Simulation summary

amorphous SiOₓ with x = 1.5 (modelled as Si44O66), one triplet O2 molecule, at one cell's bottleneck, in a ring of 6 Si and 6 O atoms, centred 1.99 Å from the nearest atom of the undisturbed glass, closest contact O to O 2.37 Å
functional: transition-state theory on r2SCAN+rVV10
remark: not checked against measurements; the glass is a bond-switching model; the search can miss sites where the gas takes an electron or reacts; uncertain by an order of magnitude or more; a real film may be far more permeable
log10 of that cell's dilute-gas permeability in mol/(m s Pa) at 25 °C: -34.5
log10 of that cell's dilute-gas permeability in mol/(m s Pa) at 200 °C: -27.5
log10 of that cell's dilute-gas permeability in mol/(m s Pa) at 400 °C: -23.8
log10 of that cell's dilute-gas permeability in mol/(m s Pa) at 900 °C: -20.0

Hf2Si2O5N2 in the amorphous state, one Ar atom, at one cell's bottleneck, in a ring of 2 Hf, 4 Si, 2 N and 4 O atoms, centred 1.83 Å from the nearest atom of the undisturbed glass, closest contact Ar to O 2.43 Å
functional: transition-state theory on r2SCAN+rVV10
remark: not checked against measurements; a learned potential made the glass; uncertain by an order of magnitude or more; a real film may be far more permeable
log10 of that cell's dilute-gas permeability in mol/(m s Pa) at 25 °C: -65.0
log10 of that cell's dilute-gas permeability in mol/(m s Pa) at 200 °C: -46.3
log10 of that cell's dilute-gas permeability in mol/(m s Pa) at 400 °C: -36.9
log10 of that cell's dilute-gas permeability in mol/(m s Pa) at 900 °C: -27.3